Simulation summary

RPBE on r²SCAN+rVV10 geometries predicts that one potassium atom on an unsupported 1H-phase WS2 monolayer with one sulfur vacancy on the upper side (remark: the same calculation in r2SCAN+rVV10 missed its lab check) has an E_bind at the most favourable binding site, free-atom reference, positive when bound of 1.91 eV, an E_TS (through-sheet penetration, free atom = 0) of 9.48 eV, a ΔE at the most stable site, relative to an adatom on the defect-free sheet of -1.17 eV and a relative energy of the pass-through transition state (zero: adatom on pristine sheet) of 10.23 eV.
RPBE on r²SCAN+rVV10 geometries predicts that 1H-MoS2 monolayer, free-standing, with two side-by-side S vacancies in the upper S plane and one Cr atom (remark: the same calculation in r2SCAN+rVV10 missed its lab check) has an E_bind at the most favourable binding site, free-atom reference, positive when bound of 2.41 eV, an E_TS (through-sheet penetration, free atom = 0) of 0.47 eV, a ΔE at the most stable site, relative to an adatom on the defect-free sheet of -1.58 eV and a relative energy of the pass-through transition state (zero: adatom on pristine sheet) of 1.31 eV.
r2SCAN predicts that the Si-P pair (Si on Cu's site and P on Cu's site) in Cu (Fm-3m) (108-site supercell, 2.89 Å apart, on lattice sites 2.53 Å apart, sharing 4 host neighbours) (remark: this method missed its lab check on indium's pairs in Cu and Ag) has a binding energy E_b (positive values indicate an attractive interaction) of -0.236 eV.
HSE06+rVV10 on r²SCAN+rVV10 geometries gives pristine monolayer hexagonal BN (h-BN), free-standing, with a single hafnium atom on it (remark: the same calculation in r2SCAN+rVV10 missed its lab check) an E_bind at the most favourable binding site, free-atom reference, positive when bound of 0.78 eV and an E_TS (through-sheet penetration, free atom = 0) of 3.28 eV.
r²SCAN+rVV10 on rev-vdW-DF2 geometries predicts that single Ag atom on free-standing ML 1H-TaS2 with one empty S column (remark: this method missed its lab check; noisy, as this method makes the sheet falsely magnetic) has an E_bind at the most favourable binding site, free-atom reference, positive when bound of 3.26 eV, an E_TS (through-sheet penetration, free atom = 0) of -1.51 eV, a ΔE at the most stable site, relative to an adatom on the defect-free sheet of -1.19 eV and a relative energy of the pass-through transition state (zero: adatom on pristine sheet) of 0.56 eV.
r²SCAN+rVV10 gives one V atom on a free-standing octahedral (1T) PtSe2 monolayer missing one Se atom from its upper face (remark: this method missed its lab check; a lower state that displaces an atom of the sheet isn't counted) an E_bind at the most favourable binding site, free-atom reference, positive when bound of 5.09 eV, an energy relative to bulk V at its deepest site of -0.18 eV and a ΔE at the most stable site, relative to an adatom on the defect-free sheet of -2.15 eV.
RPBE on r²SCAN+rVV10 geometries predicts that Cu adatom on free-standing 1L 1H-MoTe2 with one top-face Te atom exchanged for O (remark: the same calculation in r2SCAN+rVV10 missed its lab check) has an E_bind at the most favourable binding site, free-atom reference, positive when bound of 0.75 eV, an E_TS (through-sheet penetration, free atom = 0) of 0.20 eV, a ΔE at the most stable site, relative to an adatom on the defect-free sheet of 0.01 eV and a relative energy of the pass-through transition state (zero: adatom on pristine sheet) of 0.96 eV.
r2SCAN predicts that the H_i-N_i defect pair in tetragonal CuAl2 (copper dialuminide) (#140) (θ-phase supercell with 96 lattice sites, H–N distance 1.03 Å, 2 shared host neighbours, 3 Al around H and 3 around N) (remark: not checked against measurements) has a binding energy E_b (positive values indicate an attractive interaction) of -1.184 eV.
RPBE on r²SCAN+rVV10 geometries gives one Sr atom on free-standing graphene with a Stone-Wales defect (remark: the same calculation in r2SCAN+rVV10 missed its lab check) an E_bind at the most favourable binding site, free-atom reference, positive when bound of 1.40 eV, an E_TS (through-sheet penetration, free atom = 0) of 8.51 eV, a ΔE at the most stable site, relative to an adatom on the defect-free sheet of -1.03 eV and a relative energy of the pass-through transition state (zero: adatom on pristine sheet) of 8.88 eV.
RPBE on r²SCAN+rVV10 geometries predicts that one Ag atom on suspended single-layer 1H-MoS2 with a vacancy cluster of one Mo plus its six nearest-neighbour S atoms (remark: the same calculation in r2SCAN+rVV10 missed its lab check; the empty opening is metastable) has an E_bind at the most favourable binding site, free-atom reference, positive when bound of 3.65 eV and a ΔE at the most stable site, relative to an adatom on the defect-free sheet of -3.49 eV.
HSE06+rVV10 on r²SCAN+rVV10 geometries predicts that single Cs atom on freestanding pristine monolayer MoS2 in the 1H phase (remark: the same calculation in r2SCAN+rVV10 missed its lab check) has an E_bind at the most favourable binding site, free-atom reference, positive when bound of 2.18 eV and an E_TS (through-sheet penetration, free atom = 0) of 11.06 eV.
HSE06+rVV10 on r²SCAN+rVV10 geometries predicts that one Pt atom on free-standing pristine monolayer 1T-HfSe2 (remark: the same calculation in r2SCAN+rVV10 missed its lab check; may not be converged) has an E_bind at the most favourable binding site, free-atom reference, positive when bound of 4.33 eV and an E_TS (through-sheet penetration, free atom = 0) of -2.90 eV.
RPBE on rescaled r²SCAN geometries gives the C-C pair (interstitial C) in Mo (Im-3m) (108-site supercell, 3.67 Å apart, sharing 1 host neighbour, each C beside 6 Mo) (remark: not checked against measurements; the interaction reaches far, so further shells and periodic images may matter) a binding energy E_b (positive values indicate an attractive interaction) of 0.278 eV.
HSE06+rVV10 on r²SCAN+rVV10 geometries predicts that one Nb atom on free-standing graphene with a divacancy (remark: the same calculation in r2SCAN+rVV10 missed its lab check) has an E_bind at the most favourable binding site, free-atom reference, positive when bound of 8.44 eV, an E_TS (through-sheet penetration, free atom = 0) of -6.25 eV, a ΔE at the most stable site, relative to an adatom on the defect-free sheet of -7.24 eV and a relative energy of the pass-through transition state (zero: adatom on pristine sheet) of -5.05 eV.
HSE06+rVV10 on r²SCAN+rVV10 geometries gives single Au atom on freestanding graphene with a H-terminated four-atom hole (one C and its three neighbours), one H on each of 6 rim atoms (remark: the same calculation in r2SCAN+rVV10 missed its lab check) an E_bind at the most favourable binding site, free-atom reference, positive when bound of 1.11 eV and a ΔE at the most stable site, relative to an adatom on the defect-free sheet of -0.80 eV.
RPBE on rev-vdW-DF2 geometries gives one Mn atom on free-standing monolayer 1H-NbS2 with two S vacancies, one in each face and as close as they can be (remark: the same calculation in r2SCAN+rVV10 missed its lab check) an E_bind at the most favourable binding site, free-atom reference, positive when bound of 3.02 eV, an E_TS (through-sheet penetration, free atom = 0) of -0.85 eV, a ΔE at the most stable site, relative to an adatom on the defect-free sheet of 0.37 eV and a relative energy of the pass-through transition state (zero: adatom on pristine sheet) of 2.54 eV.
r²SCAN+rVV10 predicts that isolated K atom on defective free-standing ML 1T-SnS2 (one V_S, upper S sublayer) (remark: this method missed its lab check) has an E_bind at the most favourable binding site, free-atom reference, positive when bound of 3.11 eV, an E_TS (through-sheet penetration, free atom = 0) of -0.59 eV, an energy relative to bulk K at its deepest site of -2.19 eV, an energy change on moving one K atom from the bulk to the transition state for crossing the sheet of 0.33 eV, a ΔE at the most stable site, relative to an adatom on the defect-free sheet of -0.37 eV and a relative energy of the pass-through transition state (zero: adatom on pristine sheet) of 2.16 eV.
RPBE on rev-vdW-DF2 geometries predicts that one Hf atom on free-standing monolayer 1H-NbS2 with one S vacancy in the upper face (remark: the same calculation in r2SCAN+rVV10 missed its lab check; a site away from the opening is lower) has an E_bind at the most favourable binding site, free-atom reference, positive when bound of 6.28 eV and a ΔE at the most stable site, relative to an adatom on the defect-free sheet of 0.60 eV.
r²SCAN+rVV10 gives copper adatom on freestanding polycrystalline-type graphene with a 21.8° tilt grain boundary of pentagon-heptagon (5-7) dislocations (remark: this method missed its lab check) an E_bind at the most favourable binding site, free-atom reference, positive when bound of 0.84 eV, an E_TS (through-sheet penetration, free atom = 0) of 4.21 eV, an energy relative to bulk Cu at its deepest site of 3.30 eV, an energy change on moving one Cu atom from the bulk to the transition state for crossing the sheet of 8.34 eV, a ΔE at the most stable site, relative to an adatom on the defect-free sheet of -0.21 eV and a relative energy of the pass-through transition state (zero: adatom on pristine sheet) of 4.83 eV.
PBEsol on rescaled r²SCAN geometries gives the Mn-H pair (Mn on Al's site and interstitial H) in Al (Fm-3m) (108-site supercell, 4.36 Å apart, sharing 1 host neighbour, H beside 4 Al) (remark: not checked against measurements; takes r2SCAN's k-mesh correction, which is too large for this functional) a binding energy E_b (positive values indicate an attractive interaction) of -0.003 eV.
r²SCAN+rVV10 on rev-vdW-DF2 geometries gives single Au atom on free-standing ML 1H-NbS2 with one empty S column (remark: this method missed its lab check; noisy, as this method makes the sheet falsely magnetic) an E_bind at the most favourable binding site, free-atom reference, positive when bound of 4.35 eV, an E_TS (through-sheet penetration, free atom = 0) of -2.96 eV, a ΔE at the most stable site, relative to an adatom on the defect-free sheet of -2.47 eV and a relative energy of the pass-through transition state (zero: adatom on pristine sheet) of -1.09 eV.
RPBE on r²SCAN+rVV10 geometries predicts that one Pb atom on defect-free freestanding single-layer GaS (remark: the same calculation in r2SCAN+rVV10 missed its lab check) has an E_bind at the most favourable binding site, free-atom reference, positive when bound of 0.32 eV and an E_TS (through-sheet penetration, free atom = 0) of 2.82 eV.
HSE06+rVV10 on r²SCAN+rVV10 geometries predicts that single Ta atom on freestanding pristine monolayer WSe2 in the 1H phase (remark: the same calculation in r2SCAN+rVV10 missed its lab check; a lower state that displaces an atom of the sheet isn't counted) has an E_bind at the most favourable binding site, free-atom reference, positive when bound of 2.59 eV.
RPBE on r²SCAN+rVV10 geometries predicts that one bismuth atom on a suspended hexagonal BN single layer with a four-atom nanopore centred on a missing B site, its three neighbours also missing (remark: the same calculation in r2SCAN+rVV10 missed its lab check) has an E_bind at the most favourable binding site, free-atom reference, positive when bound of 0.53 eV, an E_TS (through-sheet penetration, free atom = 0) of 2.93 eV, a ΔE at the most stable site, relative to an adatom on the defect-free sheet of -0.65 eV and a relative energy of the pass-through transition state (zero: adatom on pristine sheet) of 2.81 eV.
r²SCAN+rVV10 predicts that free-standing monolayer 1H-MoS2 at 4% biaxial tension with two S vacancies, one in each face and as close as possible, plus one adsorbed Rh atom (remark: this method missed its lab check) has an E_bind at the most favourable binding site, free-atom reference, positive when bound of 5.31 eV, an energy relative to bulk Rh at its deepest site of 0.48 eV and a ΔE at the most stable site, relative to an adatom on the defect-free sheet of -2.10 eV.
r²SCAN+rVV10 predicts that single Rh atom on freestanding 1T-PtSe2 monolayer with two Se vacancies at nearest sites on opposite faces (remark: this method missed its lab check; a lower state that displaces an atom of the sheet isn't counted) has an E_bind at the most favourable binding site, free-atom reference, positive when bound of 5.08 eV, an energy relative to bulk Rh at its deepest site of 0.71 eV and a ΔE at the most stable site, relative to an adatom on the defect-free sheet of -2.14 eV.
HSE06+rVV10 on r²SCAN+rVV10 geometries gives one Co atom on a free-standing h-BN sheet, one layer thick, with a 21.8° grain boundary built from 5-7 dislocation cores with N-N bonds (remark: the same calculation in r2SCAN+rVV10 missed its lab check) an E_bind at the most favourable binding site, free-atom reference, positive when bound of 0.84 eV and a ΔE at the most stable site, relative to an adatom on the defect-free sheet of -0.58 eV.
r²SCAN+rVV10 gives lone chromium adatom on suspended monolayer 1H-MoTe2 with a molybdenum monovacancy (remark: this method missed its lab check) an E_bind at the most favourable binding site, free-atom reference, positive when bound of 6.95 eV, an E_TS (through-sheet penetration, free atom = 0) of -2.48 eV, an energy relative to bulk Cr at its deepest site of -3.20 eV, an energy change on moving one Cr atom from the bulk to the transition state for crossing the sheet of 1.27 eV, a ΔE at the most stable site, relative to an adatom on the defect-free sheet of -5.83 eV and a relative energy of the pass-through transition state (zero: adatom on pristine sheet) of -1.35 eV.
RPBE on r²SCAN+rVV10 geometries gives single In atom on free-standing ML 1H-MoS2 with one empty S column (remark: the same calculation in r2SCAN+rVV10 missed its lab check) an E_bind at the most favourable binding site, free-atom reference, positive when bound of 1.75 eV, an E_TS (through-sheet penetration, free atom = 0) of 3.17 eV, a ΔE at the most stable site, relative to an adatom on the defect-free sheet of -1.08 eV and a relative energy of the pass-through transition state (zero: adatom on pristine sheet) of 3.84 eV.
r²SCAN+rVV10 gives one Ta atom on free-standing monolayer 1H-WS2 with one S vacancy in the upper face (remark: this method missed its lab check) an E_bind at the most favourable binding site, free-atom reference, positive when bound of 5.96 eV, an E_TS (through-sheet penetration, free atom = 0) of -1.80 eV, an energy relative to bulk Ta at its deepest site of 2.34 eV, an energy change on moving one Ta atom from the bulk to the transition state for crossing the sheet of 6.51 eV, a ΔE at the most stable site, relative to an adatom on the defect-free sheet of -3.61 eV and a relative energy of the pass-through transition state (zero: adatom on pristine sheet) of 0.55 eV.
HSE06+rVV10 on r²SCAN+rVV10 geometries predicts that a single Al atom on freestanding graphene with a four-atom vacancy (one C atom and its three neighbours missing) (remark: the same calculation in r2SCAN+rVV10 missed its lab check) has an E_bind at the most favourable binding site, free-atom reference, positive when bound of 2.77 eV, an E_TS (through-sheet penetration, free atom = 0) of -1.92 eV, a ΔE at the most stable site, relative to an adatom on the defect-free sheet of -1.63 eV and a relative energy of the pass-through transition state (zero: adatom on pristine sheet) of -0.78 eV.
RPBE on r²SCAN+rVV10 geometries predicts that isolated Fe atom on defective free-standing ML 1T-PtSe2 (one V_Se, upper Se sublayer) (remark: the same calculation in r2SCAN+rVV10 missed its lab check) has an E_bind at the most favourable binding site, free-atom reference, positive when bound of 3.46 eV and a ΔE at the most stable site, relative to an adatom on the defect-free sheet of -1.83 eV.